According to B3LYP-D4/C-PCM, the first intermediate in the aqueous cleavage of the In-As bond of InCl2(H2O)-AsH2 (a cluster model of InAs) by HF (3 further explicit waters, etchant at 1 mol/L, a path on which the metal first binds the new group; at this point: with the bond whole and a new group other than water on the metal) has an In(central)–As(leaving) bond length of 2.591 Å, a d(In–F) of the new bond of 2.125 Å and an entering group–reaction centre–leaving group bond angle of 113 °.
At the r2SCAN+rVV10 level, the reaction OH* + aniline → NHPh* + H2O (surface group's replacement) on hydroxylated MgO(111), with 13.1 bridging OH per nm² (0.91 nm² cell) (remark: not checked against measurements; includes a rearrangement after desorption; the product isn't quite the equation's) shows a desorption energy of the gas-phase product of -0.90 eV.
At the r2SCAN-D4//ωB97X-D3(BJ) level, the production of SiH3⁻ plus V(SiH3)2 by dissociative attachment of a free electron to vapor-phase V(SiH3)3 (remark: not checked against measurements) shows a thermodynamic energy threshold E_thr at 0 K of 0.38 eV.
At the HSE06 level, interstitial Ta in β-Si3N4 in P63/m (charge +1, spin 1, about S6 symmetry, nucleus: Si with 4 N at 1.71 to 1.77 Å, 2.82 Å from the atom with the most spin, mean of 6 alike) (remark: the isotropic part lacks core polarization) shows an isotropic hyperfine constant a(²⁹Si) of 0.73 MHz and an axial spin-dipolar term b of the ²⁹Si A-tensor (A∥ = a_iso + 2b) of -0.48 MHz.
At the r²SCAN level, an O atom (bonded to 4 Ga; 3.31 Å from the defect) at an O vacancy (charge 0; the missing O was bonded to 2 Ga and 2 Zn; nearest metals Ga at 1.5 Å, Ga at 1.7 Å, Zn at 2.5 Å, Zn at 2.6 Å and Ga at 3.3 Å) in amorphous ternary oxide containing gallium and zinc in a mole ratio of 5 to 1 (remark: such values missed their lab check; a learned potential made the glass) shows a ¹⁷O quadrupolar coupling constant C_Q of -2.84 MHz and a quadrupolar asymmetry parameter ηQ of 0.81.
According to HSE06 on r2SCAN geometries, a Ga atom (bonded to 4 O; 2.68 Å from the defect) at interstitial H (charge -1; as a hydroxyl; nearest metals Ga at 2.7 Å, In at 2.7 Å, In at 2.8 Å, In at 2.9 Å and In at 3.1 Å) in amorphous In-Ga-Zn oxide (In:Ga:Zn = 2:2:1) (remark: such values missed their lab check; a learned potential made the glass; metals trap two of the electrons, and in HSE06 such forms are almost never as stable as charge +1) has a ⁷¹Ga NMR quadrupolar coupling parameter C_Q of -14.9 MHz.
According to optB88-vdW//rev-vdW-DF2, the reaction Ni(cyclo[C(CHCH3)CHCHCHCH])* → Ni* + cyclo[C(CHCH3)CHCHCHCH]* on Al/Ni-terminated NiAl(110) (remark: the same calculation in rev-vdW-DF2 missed its lab check; DFT didn't follow the whole path) has an intrinsic activation energy of the surface step, from the adsorbed reactant of 1.43 eV.
At the ωB97X-D3(BJ) level, the transition structure for formation of NbHF4 and AlH2F via gas-phase ligand exchange of NbF5 with AlH3 (spin multiplicity 1, reaction step 2/2) shows an Al–F distance (bond formed in the reaction) of 1.77 Å and a Mayer bond index of the Al-F bond that the reaction creates of 0.69.
According to ωB97M-V//ωB97X-D3(BJ), gaseous ReI (name: rhenium monoiodide) (remark: a ground state's spin is unsure) has a change in cation energy upon geometry optimization from the neutral structure of -0.14 eV and a ΔE_relax (anion, neutral geometry → anion geometry) of -0.08 eV.
According to scalar-relativistic r2SCAN, the N–Al pair (neutral atoms, isolated) (lowest-energy spin-unrestricted solution found) has a ⟨S²⟩(R = 0.07 Å) of 2.00, a ⟨S²⟩(R = 0.1 Å) of 2.00, a ⟨S²⟩(R = 0.125 Å) of 0.57, a ⟨S²⟩(R = 0.15 Å) of 0.00, a ⟨S²⟩(R = 0.2 Å) of 0.00 and a ⟨S²⟩(R = 0.25 Å) of 0.00.
At the ωB97M-V//PBE0-D3(BJ) level, the gas-phase reaction TeH(NiPr2) → TeH2 + iPrN=CMe2 (remark: not checked against measurements) shows a ΔH(298 K) of reaction of 11.4 kJ mol⁻¹, a Gibbs free energy of reaction at 298 K and 1 bar of -41 kJ mol⁻¹, a Gibbs free energy of reaction at 500 K and 1 bar of -77 kJ mol⁻¹ and a Gibbs free energy of reaction at 700 K and 1 bar of -112 kJ mol⁻¹.
According to r2SCAN+rVV10, wurtzite GaN with Mg on 4.17% of the cation sites and Hf on 4.17% of the cation sites (stress-free, one quasi-random Ga44Mg2Hf2N48 cell) (remark: this method missed its lab check) has an ε∞ (E ⊥ c) of 5.42 and an ε∞,∥ of 5.60.
At the B3LYP-D4/C-PCM level, the second transition state in the aqueous cleavage of the Si-O bond of Si(OH)3-OSO2OH (a cluster model of SiO2 in sulfuric acid) by acid hydrolysis with H3O⁺ (3 further explicit waters, etchant at 1 mol/L, associative path; at this point: Si-O breaks and H transfer) shows a Si(central)–O(leaving) bond length of 1.943 Å and an absolute value of the imaginary frequency of 324 cm-1.
At the harmonic transition-state theory on optB88-vdW//rev-vdW-DF2 level, the conversion of adsorbed MoO(NH3) to adsorbed Mo(NH2)(OH) on Mo/N-terminated β-Mo2N(001) (remark: the same calculation in rev-vdW-DF2 missed its lab check on barriers; the program warned about an electronic state) shows a log₁₀ of the backward rate constant kb (s⁻¹) at 300 °C of -0.8.
At the HSE06 + transition-state theory with a kT/h prefactor level, near-interface regular oxygen atom, a-HfO2 on a-InGaZnO4 (1.8 Å into the amorphous HfO2 from interface 2, total charge +1, reaction: O-H → H on another O, sought towards the channel's middle) (remark: one path at one site in one model; not checked against measurements) shows a log10 of the forward rate constant (s⁻¹) from the ZPE-corrected barrier at 125 °C of 3.9 and a log10 of the forward rate constant (s⁻¹) from the ZPE-corrected barrier at 400 °C of 7.8.
At the ωB97M-V/C-PCM//B3LYP-D4 with no outer waters level, the aqueous half-reaction [Sn(H2PO4)(OH)3(H2O)2] + 2 H⁺ + 2 e⁻ ⇌ [Sn(HPO4)(H2O)3] + 2 H2O (ligand, in any protonation state: phosphate) (remark: the same calculation in ωB97M-V/SMD missed its lab check) shows a standard-state reduction potential referenced to SHE of 0.31 V.
According to r²SCAN, near-interface V_O in a SiO2/Si3N4 stack (2-coordinated site (all Si) in a-SiO2, 4.1 Å away from interface 2, EF at the top of the a-Si3N4 valence band, μ set by molecular O2) (remark: one site in one model; includes a wider rearrangement of the stack; not converged with the cell's size; not checked against measurements) has an E^f (q = -2) of 10.55 eV.
According to PBEsol, F impurity at the Σ9 (221)[1-10] symmetric tilt grain boundary in body-centered cubic Mo (solute coverage of one atom per 0.89 nm²) (remark: only its sign in r2SCAN was checked against measurements) has a solute-induced change in the work of separation per solute atom in the Rice-Wang model, solute staying where cleavage leaves it (negative = embrittling) of -2.57 eV.
According to rev-vdW-DF2, the reaction Ru(CH2CHCH2)2(cod)* + O* → Ru(cyclo[CCH2CH2CHCHCH2CH2CH])(CH2CHCH2)2* + OH* on Ru(0001) (cod: 1,5-cyclooctadiene) (remark: this method puts whole depositions too far uphill) has a reaction energy for separately adsorbed reactants and products of -1.67 eV.
According to LAK on r2SCAN geometries, a Zn atom (bonded to 4 O; 3.00 Å from the defect) at an O vacancy holding two H (charge 0; as two H on metals; the missing O was bonded to 1 In and 3 Zn; nearest metals Zn at 1.8 Å, In at 2.1 Å, Zn at 2.1 Å, Zn at 2.6 Å and Zn at 3.5 Å) in non-crystalline In–Ga–Zn oxide with [In]:[Ga]:[Zn] = 1:1:2 (remark: such values missed their lab check; a learned potential made the glass) has a ⁶⁷Zn quadrupole coupling constant (C_Q) of 25.3 MHz.
According to RPBE on rescaled r2SCAN geometries, an isolated [111] nanowire with a diameter of 1.55 nm, made of AlRh in Pm-3m (wire stoichiometry Al37Rh37, 74 atoms in the 1D unit cell, temperature 300 K, axial current flow) (remark: not checked against measurements; a slightly lower magnetic state may exist; the k-mesh may miscount a channel) has a G_ball of 8.75 G₀, a ballistic Landauer conductance per cross-sectional area G/A of 0.348 ×10¹⁵ S/m², a ballistic G/A as a fraction of the bulk value of 0.816 and a CRTA conductivity divided by the bulk value at identical τ of 0.268.
At the binary-encounter-Bethe (BEB) theory on Hartree-Fock orbitals with an ωB97M-V threshold level, gaseous InMe(NMe2) (name: (dimethylamido)(methyl)indium) (remark: not checked against measurements) shows a peak value of the total electron ionisation cross-section Q_ion of 15.3 Å² and an electron energy at the peak of the ionisation cross section of 74 eV.
According to PBE0-D3(BJ)//ωB97X-D3(BJ), the electron-induced dipolar dissociation of gaseous SnCl3Br into Br⁻ and SnCl3⁺ (remark: not checked against measurements) has a thermodynamic energy threshold E_thr at 0 K of 8.42 eV.
According to r2SCAN + defect scattering theory, Si on Co's site in CoSi2 in Fm-3m (remark: not checked against measurements) has a residual resistivity increase per at.% of defects, dilute limit of 7.26 μΩ cm per at.%.